Calculated properties

| Compound | Space group | Method | D_calc [g/cm^3] | Signed distance to the hull of all other phases (positive above) [meV atom⁻¹] | Crystal binding energy relative to isolated atoms [eV atom⁻¹] |
|---|---|---|---|---|---|
| CdNa4OF4 | P42/m | r2SCAN | 3.99 | 38 | 3.75 |